When Ge2N2O [Cmc21] (+2% uniaxial strain along [010]) is calculated with HSE06+BSE, the refractive index at 589 nm with excitons is 2.107. Measurements on Ge2N2O (phase not stated) find a refractive index of 1.8 (film, GeO2 layer nitrided by long ammonia anneal).
We ran HSE06+BSE on ScZn<sub>2</sub>SbO<sub>6</sub> [No. 146] (+1.2% [0001] uniaxial strain) and found that its refractive index at 589 nm with excitons is 2.061.